First-principles data

crystal, case, method, remark, result
amorphous In-Ga oxide (In:Ga = 3:1), "O atom (bonded to 3 In; to 4 In without the defect; 1.98 Å from the defect) at an O vacancy (charge +2; the missing O was bonded to 3 In; nearest metals In at 2.2 Å, In at 2.3 Å, In at 2.4 Å, Ga at 3.6 Å and Ga at 3.8 Å)", HSE06 on r2SCAN geometries, such values missed their lab check; a learned potential made the glass; includes a lasting rearrangement of the glass, ¹⁷O NMR quadrupolar coupling parameter C_Q 6.74 MHz
low-density a-InGaZnO4 (ρ = 5.53 g/cm³), "O atom (bonded to 3 In and 1 Ga; to 4 In without the defect; 3.84 Å from the defect) at an O vacancy with one H 2.5 Å away (charge -1; as H on metal; the missing O was bonded to 4 In; the metals nearest to the vacant site are In at 1.9 Å, In at 2.0 Å, In at 2.5 Å, In at 2.7 Å and Ga at 3.6 Å)", HSE06 on r2SCAN geometries, "such values missed their lab check; a learned potential made the glass; metals trap two of the electrons, and in HSE06 such forms are almost never as stable as charge +1; includes a lasting rearrangement of the glass", ¹⁷O NMR quadrupolar coupling parameter C_Q 2.22 MHz
a-InGaZnO (In:Ga:Zn = 2:1:3), "O atom (bonded to 1 In, 1 Ga and 1 Zn at 1.93 to 2.13 Å), defect-free, quenched sample 3", r2SCAN with semicore states, such values missed their lab check; a learned potential made the glass, ¹⁷O NMR quadrupolar coupling parameter C_Q -2.89 MHz
a-InGaZnO (In:Ga:Zn = 4:1:1), "O atom (bonded to 2 In and 1 Ga; 2.76 Å from the defect) at interstitial H (charge +1; as a hydroxyl; nearest metals In at 2.5 Å, Zn at 2.5 Å, In at 2.6 Å, In at 2.8 Å and In at 3.0 Å)", LAK on r2SCAN geometries, such values missed their lab check; a learned potential made the glass, ¹⁷O NMR quadrupolar coupling parameter C_Q 4.98 MHz
a-Ga-Zn-O (cation ratio Ga:Zn = 5:1), "O atom (bonded to 2 Ga and 1 Zn; 3.94 Å from the defect) at interstitial H (charge +1; as a hydroxyl; nearest metals Ga at 2.5 Å, Ga at 2.5 Å, Ga at 2.8 Å, Zn at 3.1 Å and Zn at 3.3 Å)", r²SCAN, such values missed their lab check; a learned potential made the glass, ¹⁷O NMR quadrupolar coupling parameter C_Q 6.58 MHz; η (EFG) 0.24
a-In-Zn-O (cation ratio In:Zn = 2:1), "O atom (bonded to 1 In and 3 Zn; 3.62 Å from the defect) at an O vacancy (charge 0; the missing O was bonded to 3 In and 1 Zn; nearest metals In at 1.7 Å, In at 2.2 Å, Zn at 2.3 Å, In at 2.7 Å and Zn at 3.4 Å)", LAK on r2SCAN geometries, such values missed their lab check; a learned potential made the glass; it may ionize in a larger cell, ¹⁷O NMR quadrupolar coupling parameter C_Q 1.39 MHz
a-In-Zn-O (cation ratio In:Zn = 1:5), "O atom (bonded to 4 Zn; 2.61 Å from the defect) at an O vacancy with one H 2.6 Å away (charge +1; as H on metal; the missing O was bonded to 1 In and 3 Zn; the metals nearest to the vacant site are Zn at 2.4 Å, Zn at 2.6 Å, Zn at 2.7 Å, In at 2.9 Å and Zn at 3.1 Å)", r²SCAN, such values missed their lab check; a learned potential made the glass; includes a lasting rearrangement of the glass, ¹⁷O NMR quadrupolar coupling parameter C_Q -2.58 MHz; η (EFG) 0.66
a-InGaZnO (In:Ga:Zn = 1:3:2), "O atom (bonded to 2 In, 1 Ga and 1 Zn; 3.42 Å from the defect) at interstitial H (charge -1; as a hydroxyl; nearest metals Ga at 2.3 Å, Zn at 2.4 Å, Zn at 2.7 Å, In at 2.8 Å and Ga at 2.8 Å)", LAK on r2SCAN geometries, "such values missed their lab check; a learned potential made the glass; metals trap two of the electrons, and in HSE06 such forms are almost never as stable as charge +1; includes a lasting rearrangement of the glass", ¹⁷O NMR quadrupolar coupling parameter C_Q 2.87 MHz
a-Ga-Zn-O (cation ratio Ga:Zn = 1:1), "O atom (bonded to 2 Ga and 1 Zn at 1.79 to 2.11 Å), defect-free, quenched sample 5", r2SCAN with semicore states, such values missed their lab check; a learned potential made the glass, ¹⁷O NMR quadrupolar coupling parameter C_Q 5.70 MHz
a-InGaZnO (In:Ga:Zn = 2:3:1), "O atom (bonded to 1 In, 1 Ga and 1 Zn at 1.84 to 2.17 Å), defect-free, quenched sample 6", r2SCAN with semicore states, such values missed their lab check; a learned potential made the glass, ¹⁷O NMR quadrupolar coupling parameter C_Q 4.81 MHz
amorphous Ga2O3, "O atom (bonded to 3 Ga at 1.82 to 1.97 Å), defect-free, quenched sample 8", r2SCAN with semicore states, such values missed their lab check; a learned potential made the glass, ¹⁷O NMR quadrupolar coupling parameter C_Q 5.71 MHz
amorphous In-Ga oxide (In:Ga = 1:2), "O atom (bonded to 3 Ga; 3.12 Å from the defect) at an O vacancy with one H 3.4 Å away (charge +1; as H on metal; the missing O was bonded to 1 In and 3 Ga; the metals nearest to the vacant site are Ga at 1.8 Å, Ga at 2.0 Å, Ga at 2.2 Å, In at 2.7 Å and Ga at 3.3 Å)", HSE06 on r2SCAN geometries, such values missed their lab check; a learned potential made the glass, ¹⁷O NMR quadrupolar coupling parameter C_Q 5.80 MHz
a-InGaZnO (In:Ga:Zn = 1:3:6), "O atom (bonded to 1 In, 1 Ga and 1 Zn; 2.90 Å from the defect) at an O vacancy holding one H (charge -1; as H on metal; the missing O was bonded to 1 In, 1 Ga and 2 Zn; nearest metals Zn at 1.9 Å, Zn at 2.0 Å, Ga at 2.0 Å, In at 2.2 Å and Zn at 2.8 Å)", HSE06 on r2SCAN geometries, "such values missed their lab check; a learned potential made the glass; it may ionize in a larger cell; metals trap two of the electrons, and in HSE06 such forms are almost never as stable as charge +1", ¹⁷O NMR quadrupolar coupling parameter C_Q 5.08 MHz
amorphous In-Zn oxide (In:Zn = 1:3), "O atom (neighbours Zn at 1.96 Å (which has 4 O), Zn at 1.97 Å (3 O), Zn at 2.06 Å (5 O), In at 2.18 Å (4 O); 2.49 Å from the defect) at an O vacancy holding one H (charge -1; as H on metal; the missing O was bonded to 1 In and 3 Zn; nearest metals In at 1.7 Å, Zn at 1.9 Å, Zn at 2.0 Å, Zn at 2.2 Å and Zn at 3.1 Å)", r²SCAN, "such values missed their lab check; a learned potential made the glass; it may ionize in a larger cell; metals trap two of the electrons, and in HSE06 such forms are almost never as stable as charge +1", ¹⁷O NMR quadrupolar coupling parameter C_Q 2.93 MHz; η (EFG) 0.60
amorphous In-Ga-Zn oxide (In:Ga:Zn = 1:4:1), "O atom (bonded to 1 In and 2 Ga; 2.84 Å from the defect) at interstitial H (charge -1; as a hydroxyl; nearest metals Ga at 2.3 Å, Ga at 2.5 Å, Ga at 2.5 Å, Ga at 2.9 Å and In at 3.3 Å)", r²SCAN, "such values missed their lab check; a learned potential made the glass; metals trap two of the electrons, and in HSE06 such forms are almost never as stable as charge +1; includes a lasting rearrangement of the glass", ¹⁷O NMR quadrupolar coupling parameter C_Q 6.46 MHz; η (EFG) 0.38
a-InGaZnO (In:Ga:Zn = 1:2:1), "O atom (bonded to 2 In, 1 Ga and 1 Zn at 1.91 to 2.20 Å), defect-free, quenched sample 7", r2SCAN with semicore states, such values missed their lab check; a learned potential made the glass, ¹⁷O NMR quadrupolar coupling parameter C_Q -2.48 MHz